crystal  system  theory  remark  result
the reaction CH2CHCHCH2* → CH2CHCCH2* + H* on Rh(111)  -  harmonic transition-state theory on r2SCAN+rVV10//rev-vdW-DF2  the same calculation in rev-vdW-DF2 missed its lab check on barriers; the slab's lower magnetic state isn't used  log10 k_f(200 °C) in s⁻¹ 9.8; log10 k_f(300 °C) in s⁻¹ 10.3; log10 k_f(400 °C) in s⁻¹ 10.7; log10 of the reverse rate constant in s⁻¹ at 300 °C, per site at unit coverages 8.6; log10 of the reactive sticking coefficient at 300 °C 0.0
the reaction HCOOH* → HCO* + OH* on Mo(110) precovered with 5.3 Br per nm²  1.12 nm² cell  harmonic transition-state theory on rev-vdW-DF2  this method missed its lab check on clean surfaces' barriers; the layer rearranges into a higher form than its reference, and a lower one may exist  log10 k_f(200 °C) in s⁻¹ 10.8; log10 k_f(300 °C) in s⁻¹ 11.2; log10 k_f(400 °C) in s⁻¹ 11.5; log10 of the reverse rate constant in s⁻¹ at 300 °C, per site at unit coverages -1.7
surface reaction C5H5* → cyclo[CCHCHCHCH]* + H* over Ru(0001)  -  harmonic transition-state theory on rev-vdW-DF2  this method missed its lab check on barriers  log10 k_f(200 °C) in s⁻¹ 5.0; log10 k_f(300 °C) in s⁻¹ 6.4; log10 k_f(400 °C) in s⁻¹ 7.4; log10 of the reverse rate constant in s⁻¹ at 300 °C, per site at unit coverages 8.5